{"compound": "clean c-TaN(100) with a distorted structure", "system": "surface Ta atom (bonded to 5 N, and to O and C of the adsorbate; 0.6 Å below the adsorbate-free surface's top heavy atom; one of 2 alike) beside intact adsorbed W(CO)6, coverage 0.65 per nm²", "method": "RPBE ΔSCF on r2SCAN+rVV10 geometries", "remark": "its lab check passed, but had no case like this; the thin slab distorts; the surface is metastable, as it has a lower form; a lower magnetic state wasn't used; the slab is probably too thin, so it may be 0.4 eV off", "core-level Ta 4f7/2 binding-energy shift (relative to the substrate's own line) [eV]": 0.05}